When Co_Ti at the (111) CTB with a cation twin plane in titanium nitride [Fm-3m, No. 225] is calculated with r²SCAN, the μ(Co) at the nearest site to the fault plane is 2.15 Bohr magnetons and the local magnetic moment on Co in the bulk-like region away from the fault is 1.97 Bohr magnetons.